Calculated properties

According to a hydrogen-like model (on r2SCAN's band mass), F on O's site in Sr4Zr3O10 (Pbca) (remark: a hydrogen-like estimate) has a defect's deepest level by HSE06, from the nearer band edge of 0.01 eV and a dopant donor level below the conduction-band bottom, by HSE06 of 0.01 eV.